Task: estimate the LDA result for IrWO<sub>5</sub> (I4mm, tetragonal).
Answer: near-Fermi-level density of states (DOS, window half-width ≈ 0.2 eV) 0.657 states/eV per atom

Q: What does SevenNet-l3i5 (machine-learned potential) give for strontium aluminum niobate (Sr<sub>2</sub>AlNbO<sub>6</sub>) (P4/mmm, tetragonal) ((100) plane strained biaxially by -1%)?
A: The volume per atom is 12.3 Å³ per atom.